First-principles data

- monoclinic SrPt2In2 (010) surface (space group C2/m), 8.8 Å film: r2SCAN E_vac − EF 3.8 eV
- PdAg5 (space group Cmmm), (100) surface, 4.0 Å film: r2SCAN+SOC (remark: doubtful: it includes the strain energy of another functional's geometry) surface formation energy 1.1 J m⁻²
- LiHSe (space group Cc), As substituting for Se, 1 in 24: PBEsol (remark: doubtful: the result may have an error that comes from the set-up or the analysis) highest spin magnetic moment among all atomic sites 0.086 μ_B
- LaPdNi3B (space group P6/mmm): PBEsol density of states within about 0.4 eV of the Fermi energy 0.452 states/eV per atom
- tetragonal NiPt (001) surface (space group I41/amd), 5.7 Å film: HSE06 net magnetization 0.8 μ_B/atom
- orthorhombic Hf3Pd2NiGaAl2 (space group Amm2): mBEEF (remark: doubtful: it includes the strain energy of another functional's geometry) formation energy from the elements -0.8 eV atom⁻¹
- trigonal NbW2SnS8 (space group P3m1), neutral S monovacancy (site 1 of 8), 36-atom cell, from the pure elements: optB88-vdW (remark: doubtful: it includes the strain energy of another functional's geometry) formation energy 4.0 eV
- tetragonal Au2ZnAt4 (space group I-42m): r2SCAN hole effective mass mh* harmonically averaged over directions 0.158 m₀
- hexagonal Al2C (10-10) surface (space group P63/mmc), 13.5 Å film: vdW-DF-C09 computed bandgap energy 0.0 eV
- cubic TiPdZn2 (110) surface (space group F-43m), 4.3 Å film: rMS-RPBEl (remark: doubtful) density of states within about 0.2 eV of the Fermi energy 0.867 states/eV per atom
- cubic cesium hexachloroselenate (110) surface (space group Fm-3m), 14.5 Å film: MS0 (remark: doubtful: it includes the strain energy of another functional's geometry) surface formation energy 0.1 J m⁻²
- Cu2GeSSe2 (space group Cm): HSE06 computed bandgap energy 0.0 eV
- tetragonal YAu2Si2 (space group I4/mmm), As-on-Si substitution, 1 in 10: LDA (remark: doubtful: it includes the strain energy of another functional's geometry) energy of substitution 0.7 eV
- cubic ZrAu2Al (110) surface (space group Fm-3m), 9.3 Å film: WC E_vac − EF 4.6 eV
- SrV4O10 (space group P-1), Ru substituting for V (site 3 of 4), 1 in 8: HSE06 (remark: doubtful) computed largest spacing between adjacent energy levels near the Fermi level 2.318 eV
- WRu2Al (space group Fm-3m), (110) surface, 4.3 Å film: PBEsol E_vac − EF 4.8 eV